Calculated properties

tetragonal ScPt3Ge (space group P4mm) | LDA | mean density of states in a window of roughly ±0.2 eV centred on EF: 0.365 states/eV per atom
MoWSb3 (space group Cm) | r²SCAN | mean density of states in a window of roughly ±0.2 eV centred on EF: 0.385 states/eV per atom
tetragonal Y5Cu4Ga (space group P4/mmm), at 4 GPa | GGA-PBEsol | mean density of states in a window of roughly ±0.2 eV centred on EF: 0.584 states/eV per atom
tetragonal BaCu2P2 (space group P4/nmm) | GGA-PBEsol | mean density of states in a window of roughly ±0.2 eV centred on EF: 0.378 states/eV per atom
hexagonal CuPd6Sb2 (space group P-62m) | GGA-PBEsol (remark: doubtful) | mean density of states in a window of roughly ±0.2 eV centred on EF: 0.505 states/eV per atom
Ta3Zr2Fe2 (space group C2/m), -2.4% biaxial strain in the (001) plane | GGA-PBEsol | mean density of states in a window of roughly ±0.2 eV centred on EF: 0.804 states/eV per atom | strain-induced change in total energy: 13.02 meV per atom | average in-plane normal stress (+ tensile, − compressive): -5.499 GPa
Ni7Co (space group R-3m), on the lattice of Mn7Co | r²SCAN (remark: doubtful: a control may not isolate what it is meant to, or may not be quite as described) | mean density of states in a window of roughly ±0.2 eV centred on EF: 1.220 states/eV per atom | spin polarisation in the vicinity of the Fermi level: -73.93 % | C11: 161.1 GPa | C12: 56.27 GPa | C13: 15.87 GPa | C33: 204.0 GPa
hexagonal TaCu5 (space group P-62m) | HSE | mean density of states in a window of roughly ±0.2 eV centred on EF: 0.307 states/eV per atom
WNi4Al3 (space group I4/mmm) | GGA-PBEsol | mean density of states in a window of roughly ±0.2 eV centred on EF: 0.525 states/eV per atom
orthorhombic BaCo2Ga5 (space group Immm) | GGA-PBEsol | mean density of states in a window of roughly ±0.2 eV centred on EF: 0.587 states/eV per atom
rhombohedral ZrTi2MoN4 (space group R3m), -1.5% biaxial strain in the (0001) plane | LDA (remark: doubtful: the average over energy may be far from the value at the Fermi level itself, and can even change the other way) | mean density of states in a window of roughly ±0.2 eV centred on EF: 0.444 states/eV per atom
WTa (space group Cmme) | SCAN | mean density of states in a window of roughly ±0.2 eV centred on EF: 0.649 states/eV per atom | Fermi-surface average of vF: 6.072 10⁵ m/s